First-principles data

Crystal, Space group, System, Theory, Remark, m_e* [mₑ]
Zn4SSe2Te, Amm2, -, vdW-DF-C09, -, 0.12
FrAsSe3, P2_1, -, DFT-PBEsol, -, 0.67
CsLaTe2, R-3m, -, DFT-PBEsol, -, 0.52
Sb4S2SeTe3, Cm, -, GAM, -, 0.48
HgMg2CdTe4, Cm, -, DFT (r2SCAN), -, 0.10
CdZn4O5, I-4, -, DFT-PBEsol, doubtful: the gap is so narrow that the bands may be inverted, 0.06
Mg2Pb3Se3TeS, Imm2, -, TASK, -, 0.31
As2O3, C2, "2D sheet, 4-layer slab", r2SCAN+D3(BJ), -, 1.26
Al4SnSiSe2, I-4, -, WC, doubtful, 0.16
Mg2HgZnSe4, I-42m, -, DFT-PBEsol, -, 0.11
Ba2AuO2I, R-3m, -, hybrid DFT (HSE06), -, 0.59
Al2PBi, I-42d, -, DFT (r2SCAN), doubtful, 0.32